First-principles data

the reaction Al(CH3)Cl2* → Al(CH3)Cl* + Cl* on Al/Co-terminated CoAl(110) precovered with 13.2 Al per nm², 0.91 nm² cell
functional: harmonic transition-state theory on rev-vdW-DF2
remark: this method missed its lab check on clean surfaces' barriers; a bond is so stretched that an adsorbate may be little more than its pieces; the saddle has no imaginary mode on a rigid slab; may be too fast, as any rise to the separated fragments isn't counted; a reactant or product has no intact minimum; further bonds break past the saddle
log10(kf/s⁻¹) at 200 °C: 9.0
log10(kf/s⁻¹) at 300 °C: 9.6
log10(kf/s⁻¹) at 400 °C: 10.0